First-principles data

Crystal & Symmetry & System & experimental value & Theory & Result \\
\hline
TiSnO4 & I-4m2 & +1.5% biaxial strain in the (001) plane & - & hybrid DFT (HSE06) & theoretical energy band gap 3.83 eV \\
AcZn2PAs3N & Cm, no. 8 & - & - & DFT (r2SCAN) & mean nearest-neighbor distance d_NN(N) 1.641 Å; mean nearest-neighbor distance d_NN(As) 2.310 Å \\
scheelite-type SrMoO4 & I41/a & - & - & DD-RSH-CAM & theoretical energy band gap 7.07 eV \\
tetragonal manganese mononitride & - & -3% uniaxial strain along [110] & unstrained MnN (θ, tetragonally distorted rocksalt, I4/mmm): ordered moment 3.3 μB (for Mn, 298 K, neutron powder diffraction) & hybrid DFT (HSE06) & DOS within ~0.4 eV of E_F 0.199 states/eV per atom; largest local magnetic moment (spin contribution) 3.703 Bohr magnetons; strain energy per atom 7.099 meV per atom; applied uniaxial stress (σ > 0 for tension) -6.181 GPa \\
Ti4CN3 & Cmmm, no. 65 & - & - & DFT (r2SCAN) & cell volume per atom 9.6 Å^3/atom \\
Ga2BAs3 & I-4m2, no. 119 & - & - & HSE12 & theoretical direct band gap 1.615 eV \\
stannite copper cadmium germanium selenide & I-42m, no. 121 & -3.6% biaxial strain in the (001) plane, other dimensions held & - & DFT-PBEsol & strain energy per atom 29.41 meV per atom; average in-plane stress (tensile positive) -6.282 GPa \\
NaMnSe2 & I-4m2, no. 119 & - & - & hybrid DFT (HSE06) & DOS within ~0.2 eV of E_F 0.265 states/eV per atom; spin polarisation near the Fermi level 99.88 %; elastic stiffness constant C11 30.76 GPa; elastic stiffness constant C12 26.33 GPa; elastic stiffness constant C13 29.38 GPa; elastic stiffness constant C33 47.92 GPa \\